Within r²SCAN, the (110) facet of Sc4TiN5 (I4/mmm) is found to have a surface energy of 1.3 J/m². Within r²SCAN, the (21-30) facet of Y6CoBi2 (P-62m) (spin-paired calculation) is found to have a surface energy of 0.9 J/m². Within r²SCAN, the (0001) facet of TaCo3 (R-3m) is found to have a surface energy of 2.5 J/m². The (211) facet of CsCl-type GdRh was studied in r²SCAN, where its surface energy equals 1.3 J/m². Within r²SCAN, the (112) surface of Ca2LaAuF8 (I4/mmm) is found to have a surface energy of 0.4 J/m². Within r²SCAN, the (11-22) facet of CaAuP (P6_3/mmc) is found to have a surface energy of 0.9 J/m². The (100) facet of Rh5Pt4 (I4/mmm) was studied in r²SCAN, where its surface energy equals 2.4 J/m². Within r²SCAN, the (100) surface of Zr2FeNi6 (C2/m) is found to have a surface energy of 2.3 J/m². The (130) surface of NaLu2F7 (Cmm2) was studied in r²SCAN, where its surface energy equals 0.6 J/m². Within r²SCAN, the (201) facet of Sc2Hf2N3 (C2/m) is found to have a surface energy of 2.0 J/m². The (02-21) facet of SrGe4O9 (P321) was studied in r²SCAN, where its surface energy equals 1.1 J/m². Within r²SCAN, the (100) facet of Zr3Ge2 (P4/mbm) is found to have a surface energy of 1.9 J/m². Within r²SCAN, the (21-31) facet of Hf6PtAl2 (P-62m) is found to have a surface energy of 2.1 J/m². The (110) facet of Ca2Zn7Ga (P-4m2) was studied in r²SCAN, where its surface energy equals 1.0 J/m². Within r²SCAN, the (101) facet of DyScS3 (Pnma) is found to have a surface energy of 0.8 J/m². The (100) facet of ZnInAsSe (Pmn2_1) was studied in r²SCAN, where its surface energy equals 0.5 J/m².